Simulation summary

α-cristobalite SiO2(101) slab bearing 4.9 single silanols (≡Si-OH) per square nanometer of surface, band of the antisymmetric C-H stretch of CH3 bonded to N (the 3rd highest in wavenumber of 3 such; one mode per cell) at the reacting site after the step Hf-O-H* + SiH(NMe2)3 → Hf-O-SiH(NMe2)2* + HNMe2 (earlier: HfCl4 binds at O-H and loses Cl as HCl, then H2O replaces the grafted group's Cl with OH, releasing HCl (three times)), 1.6 nm² cell
functional: rev-vdW-DF2
remark: such values missed their lab check in r2SCAN+rVV10; the product may have lower forms
harmonic wavenumber: 2924 cm-1

clean Mo(110) surface, band of the bend of CH bonded to two C and N (the higher in wavenumber of 2 such; 2 modes per cell) at the reacting site after the step SiH3(NiPr2) → SiH3* + NiPr2*, 1.1 nm² cell
functional: rev-vdW-DF2
remark: such values missed their lab check in r2SCAN+rVV10; the product may have lower forms
harmonic wavenumber (intensity-weighted mean): 1293 cm-1

GaN(10-10), with one NH2 on each top Ga and one H on each top N, band of the Ga-N stretch of NH bonded to Ga and Hf (mixed with the Ga-N stretch of NH2 bonded to Ga and Hf; one mode per cell) at the reacting site after the step N-H* + HfCl4 → N-HfCl3* + HCl, 1.0 nm² cell
functional: GGA-PBEsol
remark: the product may have lower forms
harmonic wavenumber: 492 cm-1

zinc-blende InP (space group F-43m), Be on In's site, charge -1, Td symmetry, local vibrational mode: the highest of 2, 3-fold degenerate
functional: PBEsol at r²SCAN's lattice
harmonic wavenumber (64-site cell, one k-point): 464 cm-1

Si(100)-(2×1)-H phase with all dimers doubly occupied as H–Si–Si–H, band of the Si-H stretch of SiH bonded to three Si (one mode per cell) at the reacting site before the step Si-H* + SiPh(OMe)3 → Si-SiPh(OMe)2* + MeOH, 1.2 nm² cell
functional: rev-vdW-DF2
harmonic wavenumber: 2081 cm-1

β-Si3N4(0001) (NH2: 6.0 nm⁻², NH: 6.0 nm⁻²), band of the bend of NH bonded to two Si (2 modes per cell) at the reacting site before the step N-H* + SiHCl3 → N-SiHCl2* + HCl, 1.5 nm² cell
functional: GGA-PBEsol
remark: such values missed their lab check in r2SCAN+rVV10
harmonic wavenumber (intensity-weighted mean): 1183 cm-1

amorphous InGaZnO4 slab bearing 6.9 OH per square nanometer of surface, band of the C-C stretch of CH3 bonded to C (mixed with the rock of CH3 bonded to C; skeletal bend at C bonded to three C and N; the highest in wavenumber of 4 such; 2 modes per cell) at the reacting site before the step O-SiH2(NHtBu)* + H2O → O-SiH2(OH)* + tBuNH2 (earlier: SiH2(NHtBu)2 binds at O-H and loses NHtBu as tBuNH2), 1.2 nm² cell
functional: r²SCAN+rVV10
remark: such values missed their lab check in r2SCAN+rVV10; one small patch, and a learned potential made the glass
harmonic wavenumber (intensity-weighted mean): 1242 cm-1

clean Ru(0001) surface, band of the rock of CH3 bonded to C (mixed with the skeletal bend at N bonded to two C and Ru; the 5th highest in wavenumber of 5 such; one mode per cell) at the reacting site after the step SiH3(NiPr2) → SiH3* + NiPr2*, 1.0 nm² cell
functional: r²SCAN+rVV10
remark: such values missed their lab check in r2SCAN+rVV10; the product may have lower forms
harmonic wavenumber: 446 cm-1
harmonic wavenumber with D in place of H: 375 cm-1

hexagonal BN, C substituting for B complexed with a missing B atom, at the measured lattice, charge 0, Cs symmetry, local vibrational mode: the only one, mainly a stretch of N-C
functional: GGA-PBEsol
remark: may lie within the host's longitudinal optical band
harmonic wavenumber: 1547 cm-1

4H-SiC, S substituting for C complexed with N in an interstitial position, 4H polytype, charge -1, Cs symmetry, local vibrational mode: the only one
functional: RPBE at r²SCAN's lattice
harmonic wavenumber: 1011 cm-1

hydroxylated alpha-Al2O3 (0001) carrying 15.3 × 10¹⁴ bridging OH/cm², band of the bend of OH bonded to two Al and Ru (the 2nd highest in wavenumber of 3 such; one mode per cell) at the reacting site after the step O-H* + RuCp2 → O-Ru(C5H5)* + CpH, 1.4 nm² cell
functional: r²SCAN+rVV10
remark: such values missed their lab check in r2SCAN+rVV10; the product may have lower forms
harmonic wavenumber: 1036 cm-1
harmonic wavenumber with D in place of H: 770 cm-1

AlN(10-10) with all Al on-top sites singly occupied by NH2 and all N on-top sites by H, band of the symmetric Si-C stretch of CH3 bonded to Si (mixed with the Al-N stretch of NH bonded to Al and Si; Si-N stretch of NH bonded to Al and Si; the lower in wavenumber of 2 such; one mode per cell) at the reacting site after the step N-H* + SiMe3(NMe2) → N-SiMe3* + HNMe2, 0.9 nm² cell
functional: rev-vdW-DF2
remark: the product may have lower forms; less sure, as it couples to atoms that were held
harmonic wavenumber: 537 cm-1

HfO2(-111) (monoclinic, hydroxylated, terminal OH 2.3/nm², bridging OH 2.3/nm²), band of the O-H stretch of hydrogen-bonded OH bonded to two Hf (one mode per cell) at the reacting site after the step O-H* + SiH3(NSi2H6) → O-SiH3* + disilazane, 1.3 nm² cell
functional: r²SCAN+rVV10
remark: such values missed their lab check in r2SCAN+rVV10; the product may have lower forms
harmonic wavenumber: 3231 cm-1
harmonic wavenumber with D in place of H: 2356 cm-1

cubic GaAs, C substituting for As complexed with Li in an interstitial position, charge 0, C3v symmetry, local vibrational mode: the 2nd highest of 4, 2-fold degenerate
functional: PBEsol at r²SCAN's lattice
harmonic wavenumber (64-site cell, one k-point): 523 cm-1

2H-MoS2 (space group P6_3/mmc), N substituting for S complexed with O substituting for S, 2H polytype, at the measured lattice, charge -1, C3v symmetry, local vibrational mode: the highest of 3, shared by the defect's N and O
functional: HSE
harmonic wavenumber: 713 cm-1

bare monoclinic WO3(001), band of the Mo-Cl stretch of Cl bonded to Mo (mixed with the W-O stretch of O bonded to Mo and W; one mode per cell) at the reacting site after the step MoO2Cl2 → MoO2Cl* + Cl*, 1.1 nm² cell
functional: rev-vdW-DF2
remark: such values missed their lab check in r2SCAN+rVV10; the product may have lower forms
harmonic wavenumber: 460 cm-1

bare Ir(111), band of the bend of IrH bonded to 9 Ir (the lower in wavenumber of 2 such; one mode per cell) at the reacting site before the step Et* + H* → C2H6 (earlier: C2H6 dissociates at a bond to H), 1.0 nm² cell
functional: GGA-PBEsol
remark: such values missed their lab check in r2SCAN+rVV10
harmonic wavenumber: 366 cm-1

zincite (ZnO), Na substituting for Zn complexed with S substituting for O, charge +3, C1 but nearly Cs symmetry, local vibrational mode: the 2nd highest of 6 found about its light atoms, an asymmetric O-S-O stretch
functional: r²SCAN
remark: its lab check passed, but had no case like this; further local modes may be missing
harmonic wavenumber: 740 cm-1
harmonic wavenumber (³⁴S in place of ³²S at the defect's S): 732 cm-1